Formula & Case & Functional & Remark & Activation energy E_a from the lowest-energy pre-reaction state at the bond [eV] \\
\hline
p-OSG (SiCOH) with 2 CH3 per 3 Si (cell composition Si27C18O45H54) & reaction Si-CH3 + H2S → Si-SH + CH4 of one molecule with one Si-CH3 bond, at the bond with the lowest-energy activated complex found & PBE0-D3(BJ) on r2SCAN+rVV10 geometries & barely checked against measurements; the glass is a bond-switching model; probably about 0.2 eV too low, to judge by coupled cluster on molecules & 2.47 \\